| crystal | symmetry | case | functional | result |
|---|---|---|---|---|
| MgLa₂ | Cmcm, orthorhombic | +1% (001) biaxial strain, out-of-plane dimension fixed | r2SCAN | lowest optical phonon frequency at Γ (imaginary shown as negative) 28.02 1/cm |
| CdSnO₃ | R3c, rhombohedral | - | r2SCAN | lowest optical phonon frequency at Γ (imaginary shown as negative) 94.34 1/cm; average lattice thermal conductivity at 300 K 7.456 W/m-K; lattice thermal conductivity perpendicular to the c axis at 300 K 7.581 W/m-K; phonon thermal conductivity along the c-axis at 300 K 7.206 W/m-K; average lattice thermal conductivity of the isotopically pure crystal at 300 K 7.527 W/m-K |